Simulation summary

Sr2MgSn in Fm-3m, (110)-oriented surface, thickness t = 17.0 Å / PBEsol / surface energy per unit area: 0.57 J m-2